DFT results

formula	functional	remark	shortest distance to an Hf atom at the bottom of the step [Å]	absolute Hirshfeld spin moment at the foot of the step [μ_B]
single W adatom at an A step (with a square microfacet) of Hf(0001)	GGA-PBEsol	the adatom is metastable, as it's lower once it enters or rearranges the surface	2.60	0.00